HSE gives an O vacancy close to the o-Hf₀.₅Zr₀.₅O₂(100)/a-SiO₂ heterointerface (0.3 Å into the orthorhombic Hf0.5Zr0.5O2 from interface 2, at a site bonded to 1 Hf + 1 Si + 1 Zr) (remark: one site in one model; shallow levels aren't counted; the defect moves or rebonds away from this site; a charge that is stable in HSE06 wasn't tried in r2SCAN) a most stable charge state for EF at the valence band maximum of orthorhombic Hf₀.₅Zr₀.₅O₂ of 2 e and a stable charge state (EF at CBM of orthorhombic Hf₀.₅Zr₀.₅O₂) of -2 e.